tetragonal Y$_2$Ir$_4$CuP$_3$ in P$\bar{4}$m2, carbon atom occupying a phosphorus lattice site (C$_{\mathrm{P}}$) (4-fold site), site fraction 1/12; MACE-MPA-0 (machine-learned potential); substitution energy 2.89 eV
Fe5Al8 in I-43m, Sn substituting for Al (11-fold site), 1 in 16; MACE-MPA-0 (machine-learned potential); substitution energy 1.11 eV
tetragonal TiV$_5$Sn$_2$ in P$\bar{4}$m2, tantalum atom occupying a titanium lattice site (Ta$_{\mathrm{Ti}}$), site fraction 1/4; DFT-PBEsol; substitution energy 0.39 eV
Ba5SSe4 in Immm, P substituting for Se (site 2 of 2), 1 in 20; DFT-PBEsol; substitution energy 3.22 eV
tetragonal LaMnSiN in P4/nmm, vanadium atom occupying a manganese lattice site, site fraction 1/8; PET-OMat-S (machine-learned potential); substitution energy 0.39 eV
tetragonal ScRh$_2$Ni in P4/mmm, copper atom occupying a nickel lattice site (Cu$_{\mathrm{Ni}}$), site fraction 1/8; DFT-HSE06; substitution energy 0.08 eV
cubic Rh$_2$CuAl in Fm$\bar{3}$m, platinum atom occupying a copper lattice site (Pt$_{\mathrm{Cu}}$), site fraction 1/8; DFT-HSE06; substitution energy 0.59 eV
chalcopyrite LiAlTe$_2$, gallium atom occupying an aluminum lattice site (Ga$_{\mathrm{Al}}$), site fraction 1/16; DFT-r2SCAN; substitution energy 0.46 eV